Calculated properties

wurtzite BeTe in P63mc, -1.5% biaxial strain in the (0001) plane
functional: DFT-r2SCAN
calculated bandgap energy: 2.32 eV
lab value: unstrained BeTe (F-43m): band gap = 2.8 eV (indirect)